Computed values

LaCr3(BO3)4 [R32] by r²SCAN+U -> mean phonon frequency (La) 129 cm-1, mean phonon frequency (Cr) 320 cm-1, mean phonon frequency (B) 892 cm-1, mean phonon frequency (O) 521 cm-1
IrPTe [P21/c] by r2SCAN -> mean phonon frequency (Ir) 151 cm-1, mean phonon frequency (P) 354 cm-1, mean phonon frequency (Te) 163 cm-1
Cs2NaErCl6 [Fm-3m] by r²SCAN+rVV10 -> mean phonon frequency (Cs) 48 cm-1, mean phonon frequency (Na) 180 cm-1, mean phonon frequency (Er) 114 cm-1, mean phonon frequency (Cl) 143 cm-1
trititanium pentoxide (Ti₃O₅) [No. 12] by r²SCAN+U -> mean phonon frequency (Ti) 292 cm-1, mean phonon frequency (O) 424 cm-1
Bi2MgTe4 [R-3m] by r²SCAN+rVV10 -> mean phonon frequency (Bi) 71 cm-1, mean phonon frequency (Mg) 172 cm-1, mean phonon frequency (Te) 91 cm-1
La₅Ru₃Al₂ [No. 199] by r2SCAN -> mean phonon frequency (La) 89 cm-1, mean phonon frequency (Ru) 96 cm-1, mean phonon frequency (Al) 243 cm-1
YFeO₄ [No. 141] by r²SCAN+U -> mean phonon frequency (Y) 177 cm-1, mean phonon frequency (Fe) 346 cm-1, mean phonon frequency (O) 396 cm-1
Dy(OH)2Cl [P21/m] by r²SCAN+rVV10 -> mean phonon frequency (Dy) 131 cm-1, mean phonon frequency (O) 437 cm-1, mean phonon frequency (H) 1640 cm-1, mean phonon frequency (Cl) 168 cm-1
C14 MgZn₂ by r2SCAN -> mean phonon frequency (Mg) 195 cm-1, mean phonon frequency (Zn) 137 cm-1
NiGa₂Cl₈ [No. 15] by r²SCAN+U+rVV10 -> mean phonon frequency (Ni) 165 cm-1, mean phonon frequency (Ga) 194 cm-1, mean phonon frequency (Cl) 188 cm-1
cesium magnesium bromide (CsMgBr₃) [No. 194] by r²SCAN+rVV10 -> mean phonon frequency (Cs) 48 cm-1, mean phonon frequency (Mg) 229 cm-1, mean phonon frequency (Br) 98 cm-1
Ba₃Zr₂TiO₉ [No. 164] by r2SCAN -> mean phonon frequency (Ba) 105 cm-1, mean phonon frequency (Zr) 229 cm-1, mean phonon frequency (Ti) 286 cm-1, mean phonon frequency (O) 366 cm-1